First-principles data

Compound, Symmetry, Case, Theory, Result
InAl2As3, I-4m2, -, GGA-PBE, atomic volume 25.4 Å^3/atom
Ge2STe, R3m, +1.5% biaxial strain in the (0001) plane, PBE+rVV10L, calculated direct band gap 0.555 eV
Nb3MoN4, P-6m2, -, SevenNet-0 (machine-learned potential), c44 96.11 GPa; Poisson's ratio νH in the Hill approximation 0.388; longitudinal sound velocity vl (polycrystalline) 6.663 km/s; vt (polycrystal) 2.846 km/s; Debye temperature from elastic constants 433.1 K
HfMoVC2, R3m, -, r2SCAN meta-GGA, frequency of the lowest Γ-point optical mode (negative values denote imaginary frequencies) 112.9 cm^-1